[DFT-r2SCAN] Ta2N (No. 162), interstitial fluorine (F_i) diffusion, highest-energy transition state of (001) in-plane migration, F with 4 Ta and 2 N neighbors: shortest F-Ta distance = 2.09 Å, shortest F-N distance = 2.57 Å, distance of F from the nearest ideal Ta site = 1.72 Å, length of F's hop = 1.45 Å
[rev-vdW-DF2] SiI2CH3 adsorbed on the Si-terminated (112) surface of tetragonal MoSi2 (remark: this method missed its lab check): formation energy (against CH4(g), SiH4(g), HI(g) and H2(g)) = -2.62 eV
[r²SCAN-D4//ωB97X-D3(BJ)] gaseous SiCl(OH)2, name: chlorodihydroxosilicon (remark: not checked against measurements): vertical ionization energy = 8.63 eV, adiabatic ionization energy = 7.28 eV, vertical electron affinity = 0.84 eV, adiabatic electron affinity = 1.77 eV, anion vertical detachment energy = 2.98 eV
[rev-vdW-DF2] clean Si(111)-2×2 with adatoms, band of the Si-Cl stretch of Cl bonded to Si (2 modes per cell) at the reacting site after the step SiH2Cl2(g) → SiH2Cl* + Cl* (at an adatom and the nearest rest atom (bare Si and bare Si)), lateral cell size 1.5 nm² (remark: the product may have lower forms): mean length of the stretching bonds = 2.092 Å
[DFT-PBEsol] polar orthorhombic (Pca21) Hf0.5Zr0.5O2 with Sc on 12.5% of the cation sites and compensating vacancies on 3.12% of the O sites, (001) film at 0% biaxial strain, one quasi-random Hf14Zr14Sc4O62 cell, single domain, axis 1 the long one and 3 along the polarization as counted from fluorite (remark: not checked against measurements; functionals disagree widely): piezoelectric constant d33,f of a clamped film (along its normal) = -1.47 pm/V
[HSE06 (relaxed in HSE06)] O vacancy with one H inside, in amorphous InGaO (cation ratio In:Ga = 2:1), E_F − E_CBM = 0, vs. ½O2 and ½H2 (remark: a learned potential made the glass; not checked against measurements): standard deviation over sites of the formation energy (charge +1) = 0.35 eV
[DFT-r2SCAN] monoclinic ZrO2 (No. 14), carbon-hydrogen pair (C_O–H_i), charge +3, at a 3-fold site of O, C1 symmetry, atom: the defect's C, with 1 H, 2 O and 3 Zr as neighbours: on-site force constant (stiffest axis, with all other atoms held) = 50.5 eV/Å², on-site force constant (middle axis, with all other atoms held) = 29.9 eV/Å², on-site force constant (softest axis, with all other atoms held) = 20.0 eV/Å²
[r²SCAN with HSE06 band edges] YAG (Y3Al5O12) (Ia-3d), C on Y's site, in the growth that favours it most, with chemical potentials relative to the elements of 0 eV for C and -6.61 eV for Y (remark: an unsure finite-size correction; not checked against measurements): formation energy with Fermi level at valence band top (charge -3) = 20.60 eV
[scalar-relativistic CCSD(T)] pair of neutral Ni and Ba atoms in vacuum, lowest-energy state found, with respect to the isolated atoms (remark: not checked against measurements): interaction energy (1 Å apart) = 150.2 eV, interaction energy (1.1 Å apart) = 91.30 eV, interaction energy (1.2 Å apart) = 56.16 eV, interaction energy (1.3 Å apart) = 34.51 eV, interaction energy (1.4 Å apart) = 20.82 eV, interaction energy (1.5 Å apart) = 12.08 eV
[r²SCAN ΔSCF on r²SCAN+rVV10 geometries] clean (110)-oriented NiAl surface, C atom (bonded to 3 H and N; one of 6 alike) of intact adsorbed HfCp(NMe2)3, areal coverage of 1.08 per square nanometer (remark: its lab check passed, but had no case like this; the hole is probably overscreened in this small cell): core-level C 1s binding energy (from the Fermi level, calibrated to one measured line) = 285.79 eV
[r²SCAN with half a core hole] amorphous In-Ga-Zn oxide (In:Ga:Zn = 10:1:1), O atom (neighbours In at 2.11 Å (which has 6 O), In at 2.12 Å (4 O), Zn at 2.13 Å (4 O), In at 2.28 Å (3 O); 3.35 Å from the defect) at an O vacancy (charge 0; the missing O was bonded to 3 In; nearest metals In at 1.3 Å, In at 1.9 Å, In at 2.5 Å, In at 3.6 Å and In at 3.6 Å), 1 eV broadening, energy scale calibrated to ZnO's measured peak (remark: not checked against measurements; a learned potential made the glass; includes a lasting rearrangement of the glass): peak cross-section of the O K-edge absorption (1st of 3 peaks) = 1.13 Mb, peak cross-section of the O K-edge absorption (2nd of 3 peaks) = 0.90 Mb, peak cross-section of the O K-edge absorption (3rd of 3 peaks) = 0.42 Mb
[r²SCAN + Boltzmann transport with a constant mean free path] PtBi2 (No. 61), crystal structure from r²SCAN, cell edges a, b, c in order of increasing length (remark: this method missed its lab check; without dispersion, so weakly bound layers or chains may lie too far apart; the bands' parts of the mean Hall coefficient nearly cancel, so unequal scattering could change even its sign): ordinary weak-field Hall coefficient at 295 K (negative if electron-like) (field along a) = -2.98 ×10⁻¹⁰ m³/C, ordinary weak-field Hall coefficient at 295 K (negative if electron-like) (field along b) = -10.4 ×10⁻¹⁰ m³/C, ordinary weak-field Hall coefficient at 295 K (negative if electron-like) (field along c) = -8.78 ×10⁻¹⁰ m³/C, ordinary weak-field Hall coefficient at 295 K (negative if electron-like) (averaged over directions) = -7.38 ×10⁻¹⁰ m³/C
[PBEsol on r²SCAN+rVV10 geometries] periodic (100) heterostructure of rutile-structured TiO2 and ZrO2, cation planes per layer: 3/3, stress: 0, space group: P2, axes: ideal rutile (remark: this method missed its lab check): optical permittivity along a = 5.84, optical permittivity along b = 5.95, optical permittivity along c = 6.28
[r²SCAN+rVV10 on rescaled rev-vdW-DF2 geometries] Br substituting for one Si atom at a depth of 1.4 Å in Si-terminated RhSi(011) (MnP structure), shortest axis b, longest axis c (remark: the same calculation in rev-vdW-DF2 missed its lab check on pure metals; metastable, as the impurity lies over 1 eV lower away from the site; reference state: a whole plane shifted sideways, so it may depend on the slab's size): segregation energy (from the like site 4.2 Å deep, negative if this site is favored) = -0.21 eV
[B3LYP-D4/C-PCM with 12 explicit outer waters] [Zn(C6H4O2)(OH)(H2O)]⁻ dissolved in water, tetrahedral, singlet, ligand bound by 2 phenolic O; ligand, in any protonation state: catecholate: mean bond length from Zn to the ligand's phenolic O = 1.998 Å, mean bond length from Zn to hydroxide = 1.924 Å, mean bond length from Zn to water = 2.050 Å, number of hydrogen bonds donated to the outer waters = 3, number of hydrogen bonds accepted from the outer waters = 7
[rev-vdW-DF2] α-cristobalite SiO2(101) surface with 4.9 single silanol groups per nm², band of the bend of OH bonded to Si (mixed with the motion of the slab's own bonds; Si-O stretch of OH bonded to Si; 8 modes per cell), lateral cell size 1.6 nm² (remark: such values missed their lab check in r2SCAN+rVV10): harmonic wavenumber (intensity-weighted mean) = 938 cm-1
[r²SCAN + T-matrix and Boltzmann transport] zinc-blende BP (No. 216), tungsten dopant on a boron site (WB), defect conc. 1E20/cm3, q = +1, 2 unpaired e⁻, excl. free-carrier scattering (remark: this method missed its lab check on dopants that give free carriers; leaves out scattering by the defect's spin or reorientation): reduction of the lattice thermal conductivity at 300 K = 78 %, added thermal resistivity at 300 K = 7.3 m K/kW
[transition-state theory on rev-vdW-DF2//r²SCAN+rVV10] clean molybdenum (110) surface, reaction MoOCl4 → MoOCl3* + Cl* at a full inhibitor layer of pyridine (bound by pyridine → C5H4N* + ½ H2; 4.6 per nm²), less one molecule per cell,, 10 Pa gas pressure, 1.54 nm² cell (remark: not checked against measurements; from a constrained structure, not a true saddle; the inhibitors move aside, over an unknown barrier; with estimated vibrations): log10 of the reverse rate constant in s⁻¹ (400 °C) = 12.3, log10 of the reaction probability per collision (400 °C) = 0.0
[rev-vdW-DF2] Cl substituted for one Ta atom 3.7 Å beneath the N-terminated (10-11) surface of ε-TaN, Cl shifts off the site during geometry optimization (remark: metastable, as a structure with a displaced host atom lies over 1 eV lower): height of Cl above the clean surface's top atoms = -4.24 Å, displacement of Cl from the lattice site = 1.42 Å, distance from Cl to the nearest Ta = 2.29 Å, distance from Cl to the nearest N = 2.34 Å, Bader charge of Cl = -0.47 e, largest displacement of a host atom = 0.34 Å
[DFT-r2SCAN] borosilicate glass with four B for every 15 Si, containing one interstitial Cu atom, average of the lowest-energy sites of the cells (remark: not checked against measurements; the glass is a bond-switching model): transition level above valence band (+2/+1) = 0.01 eV, transition level above valence band (+1/-1) = 4.56 eV
[r²SCAN-D4//PBE0-D3(BJ)] gas-phase reaction Si(NEt2)4 → SiH(NEt2)3 + EtN=CHMe (remark: not checked against measurements): reaction enthalpy at 298 K = 142.7 kJ/mol
[TASK on r²SCAN geometries] germanium-doped In2O3 (Ia-3) with [Ge_In] = 1.9×10²¹ cm⁻³ (6.25% of that sublattice), charge-neutral periodic doping, site bonded to 6 oxygen atoms, cell fixed to the undoped r2SCAN lattice, dopant site symmetry -3, no spin-orbit interaction (remark: not checked against measurements; another form is close in energy, and other methods may prefer it): number of free electrons per dopant = 1
[B2GP-PLYP-D3(BJ)//ωB97X-D3(BJ)] the gas-phase dissociative ionization e⁻ + InF(NH2)2 → In(NH2)2⁺ + F + 2 e⁻ (remark: not checked against measurements): thermochemical threshold energy at 0 K = 11.51 eV
[LAK on r²SCAN geometries] a-InGaZnO4 model prepared by cooling at 270 K/ps, In atom (neighbours O at 2.15, 2.26, 2.30 and 2.31 Å; nearest metal Zn at 3.13 Å; 3.27 Å from the defect) with the most spin in its sphere at an O vacancy holding one H (charge 0; as H on metal; the missing O was bonded to 2 In and 1 Ga; nearest metals Ga at 1.7 Å, In at 2.3 Å, In at 3.3 Å, Ga at 3.5 Å and Zn at 3.7 Å) (remark: not checked against measurements; a learned potential made the glass; the isotropic part lacks core polarization; this form is never the stable one in HSE06): isotropic ¹¹⁵In hyperfine coupling = 7379 MHz, principal ¹¹⁵In hyperfine value (smallest in size) = 7286 MHz, principal ¹¹⁵In hyperfine value (middle in size) = 7297 MHz, principal ¹¹⁵In hyperfine value (largest in size) = 7555 MHz
[r²SCAN+rVV10] (111) face of β-PbF2, reaction Pb(CH3)* + F* → Pb vacancy + PbF(CH3)(g) at a top Pb atom (originally bonded to 7 F), lateral cell area of 1.35 nm² (remark: not checked against measurements; the vacancy's form may be peculiar to r2SCAN+rVV10): desorption energy of the etch product = 2.15 eV
[ωB97M-V/SMD//B3LYP-D4] fifth transition state in the aqueous oxidation of the Ge-Si bond of Ge(OH)3-SiH3 (a cluster model of SiGe) by HO2⁻, 3 further explicit waters, etchant at 1 mol/L, multistep oxidation; at this point: Ge-O forms, O-O breaks and 2 H transfers: intrinsic atomic orbital charge on the central Ge = 0.86 e, intrinsic atomic orbital charge on the leaving Si = 1.02 e, Ge-O Wiberg bond order (forming bond) = 0.28
[transition-state theory with Eckart tunneling on ωB97M-V//ωB97X-D3(BJ)] metathesis reaction SiHCl3 + TiCl4 → SiCl4 + TiHCl3 in the gas phase (remark: not checked against measurements): log10 of the rate constant in cm³ molecule⁻¹ s⁻¹ (100 °C, high-pressure limit) = -32.8, log10 of the rate constant in cm³ molecule⁻¹ s⁻¹ (200 °C, high-pressure limit) = -29.0, log10 of the rate constant in cm³ molecule⁻¹ s⁻¹ (300 °C, high-pressure limit) = -26.5, log10 of the rate constant in cm³ molecule⁻¹ s⁻¹ (400 °C, high-pressure limit) = -24.7
[PBEsol on r²SCAN+rVV10 geometries] substitutional Y on the Hf site paired with one oxygen vacancy at the head-to-tail 90° (011) domain wall in Pca2₁ HfO2, a twin that exchanges b and c, by the operation (a,c,b), charge +1, defect at (0.5, 0, 0.5) and (0.25, -0.25, 0.75) of the non-polar parent's cell, 3-fold O site, one defect per 74 Å² of wall, wall moving with oxygen staying in its cation tetrahedron (remark: not checked against measurements): barrier for the same area of wall without the defect = 0.079 eV
[ωB97M-V//PBE0-D3(BJ)] gas-phase reaction InHI2 → InI2 + H (remark: not checked against measurements): bond dissociation enthalpy at 298 K = 270.3 kJ/mol, Gibbs energy of reaction at 298 K and 1 bar = 236 kJ/mol, Gibbs energy of reaction at 500 K and 1 bar = 212 kJ/mol, Gibbs energy of reaction at 700 K and 1 bar = 189 kJ/mol
[r²SCAN with semicore states] amorphous Ga-Zn-O with Ga:Zn = 5:1, Ga atom (bonded to 4 O at 1.78 to 1.90 Å), defect-free quenched configuration #1 (remark: such values missed their lab check; a learned potential made the glass; the sign means little, as η is near 1): quadrupole coupling C_Q of ⁷¹Ga = -17.6 MHz
[ωB97M-V//ωB97X-D3(BJ)] Mo(CO)5 + CH3OH → MoH(CH3O)(CO)5 (gas phase, oxidative addition) (remark: this method missed its lab check on transition metals' reaction enthalpies): reaction enthalpy at 298 K = 6.5 kJ/mol, Gibbs energy of reaction at 100 °C and 1 bar = 62.3 kJ/mol, Gibbs energy of reaction at 200 °C and 1 bar = 77.5 kJ/mol, Gibbs energy of reaction at 300 °C and 1 bar = 92.6 kJ/mol, Gibbs energy of reaction at 400 °C and 1 bar = 107.4 kJ/mol
[PBEsol on HSE06 geometries] monoclinic HfO2 (No. 14), magnesium-vacancy pair (MgHf–VO), charge +1, spin 1/2, on the O site with 3 Hf at a mean 2.08 Å, about C1 symmetry, nucleus: O with 3 Hf at 2.04 to 2.17 Å, 2.58 Å from the atom with the most spin (remark: this charge is never the stable one; the sign means little, as η is near 1): quadrupole coupling eQVzz/h of ¹⁷O = 1.45 MHz